Calculated properties

## InAl3Ni4 (space group Im-3m)
PET-OMat-S (machine-learned potential) results
shear modulus (Hill average): 60.86 GPa
Young's modulus (Hill average): 160.6 GPa
elastic constant C11: 184.5 GPa
elastic constant C12: 129.8 GPa
elastic constant C44: 103.0 GPa
Poisson's ratio (Hill average): 0.319

## Al3Ga2Sb2As3 (space group Cm)
PET-OMat-S (machine-learned potential) results
shear modulus (Hill average): 34.63 GPa
Young's modulus (Hill average): 86.23 GPa
Poisson's ratio (Hill average): 0.245
Vickers hardness (empirical estimate): 5.229 GPa
longitudinal speed of sound in a polycrystal: 4.829 km/s
transverse speed of sound in a polycrystal: 2.806 km/s

## SbAlNAs (space group P3m1)
PET-OMat-S (machine-learned potential) results
shear modulus (Hill average): 14.53 GPa
Young's modulus (Hill average): 40.55 GPa
elastic constant C11: 105.0 GPa
elastic constant C12: 73.40 GPa
elastic constant C13: 38.89 GPa
elastic constant C33: 85.92 GPa

## V4ZrN5 (space group R-3m)
GFN1-xTB (tight binding) results
remark: doubtful: it relaxed to a cell whose proportions differ from the given one's by over 8%
shear modulus (Hill average): 82.06 GPa
Young's modulus (Hill average): 214.3 GPa
elastic constant C11: 360.0 GPa
elastic constant C12: 198.8 GPa
elastic constant C13: 77.64 GPa
elastic constant C33: 279.0 GPa